wurtzite GaN [P63mc], Cd on Ga's site next to interstitial Ga, charge +1, spin 1/2, about Cs symmetry
functional: PBEsol on HSE06 geometries
remark: this charge is never the stable one
total cadmium spin population: 0.02 electrons
total gallium spin population: 0.39 electrons
total nitrogen spin population: 0.59 electrons